Within HSE06, ordered Mg0.5Zn0.5Cl2 (space group P2/m) is found to have a calculated minimum direct band gap of 5.977 eV.
Within HSE06@PBE, a film, in (110) orientation, of AlLiF4 (approximately 9 Å thick, with H on the outermost F sites) is found to have a calculated minimum direct band gap of 7.396 eV.
CuPt-ordered Ga0.5Al0.5As(11-20) surface (space group R3m) (slab thickness = 4.1 Å) was studied in LDA, where its calculated minimum direct band gap equals 1.764 eV.
Within PBE, an ultrathin sheet of Pb3CaI8 (space group P-3m1) (2 layers thick) is found to have a calculated minimum direct band gap of 2.881 eV.
A (11-20) slab of akimotoite (MgSiO3) (slab thickness = 7.1 Å) was studied in HSE06@PBE, where its calculated minimum direct band gap equals 5.429 eV. In experiments on bulk MgSiO3 (enstatite, Pbca), the band gap is 8.8 eV (300 K, normal-incidence specular reflectance).
An ultrathin sheet of AlOF (space group Pmmn) (1-layer-thick film) was studied in PBEsol+D3(BJ), where its calculated minimum direct band gap equals 5.722 eV.
Within PBE+D3(BJ), an ultrathin sheet of ordered Hf0.8Ti0.2S2 (space group C2/m) (1-layer-thick film) is found to have a calculated minimum direct band gap of 0.644 eV.
orthorhombic ZnGeN2(010) surface (slab thickness = 9.7 Å) was studied in HSE06@PBE, where its calculated minimum direct band gap equals 2.821 eV. Experimentally, bulk ZnGeN2 (orthorhombic, Pna21) has a band gap of 3.3 eV (direct).
SnSi4C2Ge3(010) surface (space group Cm) (slab thickness = 3.6 Å) was studied in PBE, where its calculated minimum direct band gap equals 0.897 eV.
Zn2SSe (space group P63mc) was studied in HSE06@PBE, where its calculated minimum direct band gap equals 2.402 eV.
Within PBE0@PBE, chalcopyrite ZnGeAs2 (space group I-42d) is found to have a calculated minimum direct band gap of 1.743 eV. Measurements on it find a band gap of 1.15 eV (chalcopyrite, at Γ).
Within HSE06@PBE, the (11-20) surface of AlBAs2 (space group R3m) (16.7 Å film) is found to have a calculated minimum direct band gap of 1.405 eV.